At the HSE12s level, KSr2AsO [P4/mmm, no. 123] shows a me* of 0.19 m_0. According to optB86b-vdW, As2S2Te [R3m, no. 160] has a me* of 0.20 m_0. At the r²SCAN+D3(BJ) level, AcHgO6I [P312] shows a me* of 0.43 m_0. At the HSE06 level, CdInAlTe4 [I-4, no. 82] shows a me* of 0.17 m_0.